CuTeSeCl (space group P21/c); r2SCAN+rVV10; elastic constant (C44): 12.9 GPa; elastic constant (C55): 8.7 GPa; elastic constant (C66): 26.9 GPa; elastic constant (C15): 0.7 GPa; elastic constant (C25): 0.8 GPa; elastic constant (C35): -1.5 GPa
ZnIn (space group Pm-3m); r2SCAN meta-GGA (remark: elastically unstable); elastic constant (C11): 43.0 GPa; elastic constant (C12): 54.9 GPa; elastic constant (C44): -1.4 GPa
Pb3Fe2F12 (space group P-1); r2SCAN+U; elastic constant (C44): 21.6 GPa; elastic constant (C55): 29.1 GPa; elastic constant (C66): 22.7 GPa; elastic constant (C14): 0.9 GPa; elastic constant (C15): -5.5 GPa; elastic constant (C16): 7.3 GPa
La3Cu4Al2 (space group C2/m); r2SCAN meta-GGA; elastic constant (C46): 3.7 GPa
BaAuScS3 (space group P21/m); r2SCAN meta-GGA; elastic constant (C44): 28.8 GPa; elastic constant (C55): 21.6 GPa; elastic constant (C66): 42.0 GPa; elastic constant (C15): -7.5 GPa; elastic constant (C25): 4.1 GPa; elastic constant (C35): 3.0 GPa
CrFe3As4 (space group Pm); r2SCAN meta-GGA; elastic constant (C44): 58.5 GPa; elastic constant (C55): 92.8 GPa; elastic constant (C66): 97.1 GPa; elastic constant (C15): -0.6 GPa; elastic constant (C25): 4.3 GPa; elastic constant (C35): 1.2 GPa
Y2Ni7Al12 (space group P-6); r2SCAN meta-GGA; elastic constant (C11): 183 GPa; elastic constant (C12): 110 GPa; elastic constant (C13): 77.2 GPa; elastic constant (C33): 248 GPa; elastic constant (C44): 72.9 GPa
LaMg10Zn2 (space group Fmmm); r2SCAN meta-GGA; elastic constant (C11): 77.7 GPa; elastic constant (C12): 27.0 GPa; elastic constant (C13): 24.1 GPa; elastic constant (C22): 82.4 GPa; elastic constant (C23): 26.3 GPa; elastic constant (C33): 89.1 GPa
Pd3Te2Se6 (space group R-3); r2SCAN meta-GGA; elastic constant (C11): 90.2 GPa; elastic constant (C12): 54.1 GPa; elastic constant (C13): 42.3 GPa; elastic constant (C33): 76.4 GPa; elastic constant (C44): 15.7 GPa; elastic constant (C14): -3.4 GPa
Sr3LaTe4 (space group Cmmm); r2SCAN+rVV10; elastic constant (C44): 15.8 GPa; elastic constant (C55): 48.1 GPa; elastic constant (C66): 15.9 GPa
LaScSi3 (space group Cmcm); r2SCAN meta-GGA; elastic constant (C11): 145 GPa; elastic constant (C12): 55.7 GPa; elastic constant (C13): 64.4 GPa; elastic constant (C22): 177 GPa; elastic constant (C23): 53.8 GPa; elastic constant (C33): 179 GPa
rhodonite (MnSiO3) (space group P-1); r2SCAN+U; elastic constant (C11): 171 GPa; elastic constant (C12): 80.1 GPa; elastic constant (C13): 58.1 GPa; elastic constant (C22): 159 GPa; elastic constant (C23): 69.4 GPa; elastic constant (C33): 189 GPa